Within r2SCAN, an O atom (bonded to 2 In and 1 Zn; to 3 In and 1 Zn without the defect; 3.51 Å from the defect) at an O vacancy (charge 0; the missing O was bonded to 2 In and 1 Zn; nearest metals In at 1.8 Å, Zn at 2.2 Å, In at 2.5 Å, Ga at 3.3 Å and In at 3.6 Å) in amorphous InGaZnO4 of low density (4.75 g/cm³) (remark: not checked against measurements; a learned potential made the glass; includes a lasting rearrangement of the glass; with the core hole its sign may differ) is found to have an initial-state contribution to the O 1s binding energy shift from the average over O atoms in the defect-free film of -0.42 eV and a change in the atom's initial-state O 1s binding energy on introducing the defect of 0.17 eV.
The reaction Mo(NtBu)2(NMe2)2 → Mo(NtBu)2(NMe2)* + NMe2* (Mo(NtBu)2(NMe2)2 = bis(tert-butylimido)bis(dimethylamido)molybdenum) at a full inhibitor layer of 3-hexyne (bound by hexyne → C6H9* + ½ H2; 3.4 per nm²) on clean W(110) (1.48 nm² supercell, gas pressure 10 Pa) was studied in transition-state theory on optB88-vdW//r2SCAN+rVV10 (remark: not checked against measurements; a higher saddle may lie on the way; a product has no bond to the surface, and might desorb; with estimated vibrations), where its log10(k_−1/s⁻¹) for the reverse step at 250 °C equals 5.4.